Calculated properties

## magnesium at the Σ27 (115)[11̄0] symmetric tilt grain boundary in fcc Cu, on Cu sites, solute coverage 3.01 atoms/nm²
r2SCAN + Landauer transport results
remark: this method missed its lab check on pure metals' clean boundaries; may depend on the cell's size; may not be converged
specific resistance added to the clean boundary's: 0.024 fΩ m²
specific resistance: 0.146 fΩ m²
mean electron reflection probability: 14.1 %
Landauer conductance per area: 0.9700 ×10¹⁵ S/m²